{"compound": "the reaction SiCl3OC(CH3)(CHC(CH3)(O))* → SiCl2OC(CH3)(CHC(CH3)(O))* + Cl* on Si-terminated CoSi2(111)", "method": "harmonic transition-state theory on r2SCAN+rVV10//rev-vdW-DF2", "remark": "the same calculation in rev-vdW-DF2 missed its lab check on barriers; a lower, chelated state may have been missed", "log10 of the forward rate constant in s⁻¹ (200 °C)": 0.3, "log10 of the forward rate constant in s⁻¹ (300 °C)": 2.5, "log10 of the forward rate constant in s⁻¹ (400 °C)": 4.0}
{"compound": "a-In2O3", "system": "In atom (bonded to 6 O; 3.95 Å from the defect) at an O vacancy holding one H (charge -1; as H on metal; the missing O was bonded to 3 In; nearest metals In at 1.4 Å, In at 1.9 Å, In at 2.3 Å, In at 3.1 Å and In at 3.8 Å)", "method": "LAK on r2SCAN geometries", "remark": "such values missed their lab check, which had only other elements; a learned potential made the glass; metals trap two of the electrons, and in HSE06 such forms are almost never as stable as charge +1", "quadrupole coupling C_Q of ¹¹⁵In [MHz]": 22}